First-principles data

According to ωB97M-V//ωB97X-D3(BJ), the gas-phase ion-pair formation e⁻ + EtSH → CH2CH2SH⁺ (rearranged) + H⁻ + e⁻ (parent molecule: ethanethiol) (remark: not checked against measurements) has a thermochemical threshold energy at 0 K of 10.14 eV.